BaCo6As4 in I4/mmm, (101) face, 7.4 Å film
functional: r²SCAN
remark: doubtful
surface energy: 1.19 J/m²

Zn5STe4 in Imm2, (100) surface, 8.4 Å film
functional: DFT-LDA
remark: doubtful: it includes the strain energy of another functional's geometry
surface energy: 0.40 J/m²